Computed values

* Rb2PdO2 (010) surface in Cmc2_1, t_film = 11.2 Å: r2SCAN+D3(BJ) valence band maximum below the vacuum level 1.92 eV
* Li2CoGeS4 in Pc: r2SCAN+rVV10 maximum spin magnetic moment on a single atom 2.396 μB
* NaAuO2 in Cmcm, (100) surface, 9.0 Å film: DFT-LDA computed minimum vertical band gap 1.087 eV
* BaPdSn (001) surface in P2_13, t_film = 10.6 Å: HISS (remark: doubtful: it includes the strain energy of another functional's geometry) surface energy per unit area 0.78 J m-2
* La3Ni2N3SbP in Cmcm: r2SCAN+rVV10 (remark: doubtful: it includes the strain energy of another functional's geometry) formation energy from the elements -1.18 eV per atom
* HfTi3N in Pmn21, neutral Ti vacancy (13-fold site), 30-atom cell, from the pure elements: hybrid DFT (HSE06) (remark: doubtful: it includes the strain energy of another functional's geometry) energy of formation 3.27 eV
* Ti3S in Cmcm: PET-MAD-S 1.6 (machine-learned potential) formation energy from the elements -0.95 eV per atom
* Ba3LaAg4 (110) surface in P4/mmm, t_film = 11.1 Å: DFT (PBEsol) (remark: doubtful) density of states N(E) averaged over approximately E_F ± 0.2 eV 1.016 states/eV per atom
* U2Cu4As5 in I4/mmm: DFT (PBEsol) magnetic moment per atom 0.32 μ_B/atom
* YPtAl (010) surface in Pnma, t_film = 8.7 Å: vdW-DF2 (remark: doubtful: it includes the strain energy of another functional's geometry) surface energy per unit area 1.18 J m-2
* TaNiGa in P-6m2: PET-OMat-S (machine-learned potential) G_Hill 85.43 GPa, VRH-averaged elastic modulus E 220.6 GPa, elastic constant C11 305.3 GPa, elastic constant C12 118.0 GPa, elastic constant C13 118.6 GPa, elastic constant C33 267.1 GPa
* Tl2ReCl2Br4 (001) surface in C2/m, t_film = 5.9 Å: DFT (r2SCAN) (remark: not the ground state) electron affinity (EA) 4.59 eV